Simulation summary

Formula; Symmetry; System; Method; Surface energy [J/m2]
cubic ErCu4Au(100) surface; F-43m; terminated by half a layer of Au over 2 Cu; r2SCAN meta-GGA; 1.59
Ga2SbAs; I-42d; (001) surface, ending in half a plane of Ga over SbAs; r2SCAN+rVV10; 0.96
tetragonal BaAl2Si2(103) surface; I4/mmm; terminated by Al over Si; r2SCAN meta-GGA; 0.61
triclinic CdC12N2H10Br2(01-1) surface; P-1; terminated by H over Br; r2SCAN+rVV10; 0.15
cubic RbY3F10(111) surface; Fm-3m; terminated by 3 F over 3 F and RbY3; r2SCAN meta-GGA; 0.42
orthorhombic SrSi2O5(110) surface; Cmce; terminated by half a layer of Si2O4 over SrSiO3, SrSiO3 and Si2O4; r2SCAN meta-GGA; 1.07
monoclinic Ca3Zn4In2(010) surface; C2/m; terminated by Ca3Zn4In2 over Ca3Zn4In2; r2SCAN meta-GGA; 0.97
monoclinic BaMg3Ge2(100) surface; C2/m; terminated by Mg over Ge, Mg and Ba; r2SCAN meta-GGA; 0.79
lacunar spinel GaV4Se8; F-43m; (110) surface, ending in Se over Se and V; r2SCAN meta-GGA; 0.47
triclinic KZn(HPO4)(H2PO4)·H2O(001) surface; P-1; terminated by H over H2O2; r2SCAN meta-GGA; 0.25
orthorhombic SrMgPd(101) surface; Pnma; terminated by SrPd over Sr; r2SCAN meta-GGA; 0.64
monoclinic BaBi2(001) surface; P21/m; terminated by Bi over Ba; r2SCAN+rVV10; 0.66